DFT results

rev-vdW-DF2 run on MoOCl4* on NH-precovered Mo(321), 10.8 NH nm⁻², surface cell area 1.11 nm² (remark: this method missed its lab check on clean surfaces; the layer rearranges into a higher form than its reference, and a lower one may exist; a pose with a barely broken bond is lower; an adsorbed state may be short-lived; it may split as it lands) finished: adsorption energy difference from the bare surface (positive if weaker) = 2.98 eV